Simulation summary

rutile-phase TiO₂ with 1 substitutional Sn on the Ti sublattice per 8-formula-unit supercell, P1 film, (101) orientation, epitaxially clamped to MoO₂, axes of the rutile aristotype | DFT-PBEsol (remark: the same calculation in r2SCAN+rVV10 missed its lab check; for one orientation of the dopants; the cell is polar, so this may be a frozen ferroelectric's response; r2SCAN+rVV10 missed a lab check of how strain shifts anatase's soft mode; undoped rutile TiO2 comes out much too soft) | soft-mode frequency along a 72 cm-1 | soft-mode frequency along b 72 cm-1 | soft-mode frequency along c 99 cm-1 | soft-mode share of the ionic permittivity along a 0.28 | soft-mode share of the ionic permittivity along b 0.12 | soft-mode share of the ionic permittivity along c 0.50
anatase cell of 8 TiO₂ units with 1 Mg and 2 Sb occupying Ti positions, stress-free P2 structure, lowest-energy arrangement identified, parent anatase axes, a ≤ b | r2SCAN+rVV10 (remark: this method missed its lab check) | soft-mode frequency along a 135 cm-1 | soft-mode frequency along b 135 cm-1 | soft-mode frequency along c 317 cm-1 | soft-mode share of the ionic permittivity along a 0.14 | soft-mode share of the ionic permittivity along b 0.14 | soft-mode share of the ionic permittivity along c 0.11
rutile-structured TiO₂ with Ti-site co-substitution of 1 Nd and 1 Ta per 8-f.u. supercell, space group P1, lowest-energy configuration sampled, fully relaxed at zero pressure, a ≤ b in the parent rutile frame | r2SCAN+rVV10 (remark: this method missed its lab check; functionals give different forms of the rutile cell; the cell is polar, so this may be a frozen ferroelectric's response; undoped rutile TiO2 comes out much too soft) | soft-mode frequency along a 167 cm-1 | soft-mode frequency along b 38 cm-1 | soft-mode frequency along c 74 cm-1 | soft-mode share of the ionic permittivity along a 0.11 | soft-mode share of the ionic permittivity along b 0.13 | soft-mode share of the ionic permittivity along c 0.19
B1-SrO/B1-BaO (001) superlattice, 2/1 periodicity in cation planes, stress-free I4/mmm structure, pseudocubic frame with a ≤ b | r2SCAN+rVV10 (remark: this method missed its lab check) | soft-mode frequency along a 155 cm-1 | soft-mode frequency along b 155 cm-1 | soft-mode frequency along c 117 cm-1 | soft-mode share of the ionic permittivity along a 0.83 | soft-mode share of the ionic permittivity along b 0.83 | soft-mode share of the ionic permittivity along c 0.85
rutile-phase TiO₂ with 3 substitutional Sn on the Ti sublattice per 8-formula-unit supercell, one quasi-random supercell, fully relaxed lattice, C2 symmetry, parent rutile axes a ≤ b | DFT-PBEsol (remark: the same calculation in r2SCAN+rVV10 missed its lab check; functionals give different space groups; the cell is polar, so this may be a frozen ferroelectric's response; undoped rutile TiO2 comes out much too soft) | soft-mode frequency along a 186 cm-1 | soft-mode frequency along b 186 cm-1 | soft-mode frequency along c 131 cm-1 | soft-mode share of the ionic permittivity along a 0.20 | soft-mode share of the ionic permittivity along b 0.20 | soft-mode share of the ionic permittivity along c 0.11
Ti-site co-doped Ruddlesden-Popper Sr₄Ti₃O₁₀ (1 Al + 1 Nb per 2-formula-unit cell), lowest arrangement found, stress-free, space group Cmmm, the ideal Ruddlesden-Popper cell's axes a ≤ b | DFT-PBEsol (remark: the same calculation in r2SCAN+rVV10 missed its lab check; its symmetry isn't settled) | soft-mode frequency along a 120 cm-1 | soft-mode frequency along b 120 cm-1 | soft-mode frequency along c 169 cm-1 | soft-mode share of the ionic permittivity along a 0.35 | soft-mode share of the ionic permittivity along b 0.35 | soft-mode share of the ionic permittivity along c 0.34
(Al, F) co-substituted perovskite BaTiO₃ (1 Al on Ti sites and 1 F on O sites per 8 formula units), lowest-energy config. found, stress = 0, SG Cm, pseudocubic a ≤ b ≤ c | r2SCAN+rVV10 (remark: this method missed its lab check; the cell is polar, so this may be a frozen ferroelectric's response) | soft-mode frequency along a 94 cm-1 | soft-mode frequency along b 94 cm-1 | soft-mode frequency along c 166 cm-1 | soft-mode share of the ionic permittivity along a 0.21 | soft-mode share of the ionic permittivity along b 0.21 | soft-mode share of the ionic permittivity along c 0.12
RP-structured Ca₂TiO₄, stress-free, space group Pbca, the ideal Ruddlesden-Popper cell's axes a ≤ b | DFT-PBEsol (remark: the same calculation in r2SCAN+rVV10 missed its lab check) | soft-mode frequency along a 114 cm-1 | soft-mode frequency along b 114 cm-1 | soft-mode frequency along c 261 cm-1 | soft-mode share of the ionic permittivity along a 0.35 | soft-mode share of the ionic permittivity along b 0.35 | soft-mode share of the ionic permittivity along c 0.14
dysprosium-doped TiO₂ anatase (2 Dy in place of titanium and 1 vacant oxygen site in 8 formula units), stress-free P1 structure, lowest-energy arrangement identified, parent anatase axes, a ≤ b | DFT-PBEsol (remark: the same calculation in r2SCAN+rVV10 missed its lab check; the anatase cell is probably only metastable; the anatase cell is partly reconstructed) | soft-mode frequency along a 493 cm-1 | soft-mode frequency along b 119 cm-1 | soft-mode frequency along c 230 cm-1 | soft-mode share of the ionic permittivity along a 0.17 | soft-mode share of the ionic permittivity along b 0.17 | soft-mode share of the ionic permittivity along c 0.12
anatase cell of 8 TiO₂ units with 1 Ga and 1 P occupying Ti positions, stress-free P1 structure, lowest-energy arrangement identified, parent anatase axes, a ≤ b | DFT-PBEsol (remark: the same calculation in r2SCAN+rVV10 missed its lab check; the cell is polar, so this may be a frozen ferroelectric's response) | soft-mode frequency along a 284 cm-1 | soft-mode frequency along b 117 cm-1 | soft-mode frequency along c 284 cm-1 | soft-mode share of the ionic permittivity along a 0.15 | soft-mode share of the ionic permittivity along b 0.13 | soft-mode share of the ionic permittivity along c 0.10
rutile TiO2 with 2 Hf for Ti in 8 formula units, one quasi-random cell, stress-free, space group P1, the ideal rutile cell's axes a ≤ b | r2SCAN+rVV10 (remark: this method missed its lab check; the cell is polar, so this may be a frozen ferroelectric's response; undoped rutile TiO2 comes out much too soft) | soft-mode frequency along a 163 cm-1 | soft-mode frequency along b 159 cm-1 | soft-mode frequency along c 188 cm-1 | soft-mode share of the ionic permittivity along a 0.73 | soft-mode share of the ionic permittivity along b 0.67 | soft-mode share of the ionic permittivity along c 0.68
perovskite (SrTiO₃)_4 containing 1 substitutional Hf at Ti positions, P1 phase, (001) film, biaxial strain of +2%, a ≤ b in pseudocubic notation | r2SCAN+rVV10 (remark: this method missed its lab check; for one orientation of the dopants; the cell is polar, so this may be a frozen ferroelectric's response; r2SCAN+rVV10 missed a lab check of how strain shifts anatase's soft mode; omits the quantum motion that keeps real SrTiO3 non-polar) | soft-mode frequency along a 205 cm-1 | soft-mode frequency along b 53 cm-1 | soft-mode frequency along c 105 cm-1 | soft-mode share of the ionic permittivity along a 0.20 | soft-mode share of the ionic permittivity along b 0.14 | soft-mode share of the ionic permittivity along c 0.57
TiO₂ with a rutile-type crystal structure, P42/mnm phase, (001) film epitaxially constrained to the RhO₂ lattice, ideal rutile frame with a ≤ b | DFT-PBEsol (remark: the same calculation in r2SCAN+rVV10 missed its lab check; r2SCAN+rVV10 missed a lab check of how strain shifts anatase's soft mode; undoped rutile TiO2 comes out much too soft) | soft-mode frequency along a 128 cm-1 | soft-mode frequency along b 128 cm-1 | soft-mode frequency along c 112 cm-1 | soft-mode share of the ionic permittivity along a 0.96 | soft-mode share of the ionic permittivity along b 0.96 | soft-mode share of the ionic permittivity along c 1
perovskite CaTiO₃:N,F (1 N_O + 1 F_O per 8 f.u.), most stable configuration found, fully relaxed, P1 symmetry, pseudocubic a ≤ b ≤ c | DFT-PBEsol (remark: the same calculation in r2SCAN+rVV10 missed its lab check; functionals disagree on how polar it is; the cell is polar, so this may be a frozen ferroelectric's response) | soft-mode frequency along a 136 cm-1 | soft-mode frequency along b 96 cm-1 | soft-mode frequency along c 112 cm-1 | soft-mode share of the ionic permittivity along a 0.12 | soft-mode share of the ionic permittivity along b 0.38 | soft-mode share of the ionic permittivity along c 0.36
Be-substituted rocksalt MgO (1 Be_Mg per 16-f.u. cell), (001) film clamped to the lattice of VN, space group Cm, pseudocubic axes a ≤ b | DFT (LDA) (remark: the same calculation in r2SCAN+rVV10 missed its lab check; r2SCAN+rVV10 missed a lab check of how strain shifts anatase's soft mode) | soft-mode frequency along a 169 cm-1 | soft-mode frequency along b 169 cm-1 | soft-mode frequency along c 348 cm-1 | soft-mode share of the ionic permittivity along a 0.20 | soft-mode share of the ionic permittivity along b 0.20 | soft-mode share of the ionic permittivity along c 0.32
Ruddlesden-Popper Sr₃Ti₂O₇ with Ti-site Zr substitution (x = 2/2 per formula unit), lowest arrangement found, stress-free, space group P21, the ideal Ruddlesden-Popper cell's axes a ≤ b | DFT (LDA) (remark: the same calculation in r2SCAN+rVV10 missed its lab check; functionals disagree on whether it's polar; the cell is polar, so this may be a frozen ferroelectric's response) | soft-mode frequency along a 64 cm-1 | soft-mode frequency along b 64 cm-1 | soft-mode frequency along c 188 cm-1 | soft-mode share of the ionic permittivity along a 0.15 | soft-mode share of the ionic permittivity along b 0.15 | soft-mode share of the ionic permittivity along c 0.15